rock salt LiI
functional: r²SCAN+rVV10
compression modulus: 23 GPa
observed: bulk modulus = 17.26 GPa (NaCl structure, ultrasonic)